[LAK on r²SCAN geometries] InGaZnO4 (amorphous, quench rate = 270 K/ps), In atom (bonded to 6 O at 2.07 to 2.55 Å), defect-free, quenched sample 3 (remark: such values missed their lab check, which had only other elements; a learned potential made the glass; the sign means little, as η is near 1): C_Q(¹¹⁵In) = 251 MHz